Computed values

gaseous BF3(OH2), name: aquatrifluoroboron; ωB97M-V without VV10//ωB97X-D3(BJ); permanent electric dipole moment 4.45 D